First-principles data

| compound | space group | system | functional | surface energy γ [J m⁻²] |
|---|---|---|---|---|
| SrNi₄O₈ | #166 | (011̄2) surface | r2SCAN | 0.84 |
| SrMg5P4 | P-3m1 | (10-12) surface | r2SCAN+rVV10 | 0.73 |
| stannite Cu₂ZnSiTe₄ | - | (001) surface | r2SCAN+rVV10 | 0.52 |
| MgBeS₂ | #122 | (101) surface | r2SCAN | 0.78 |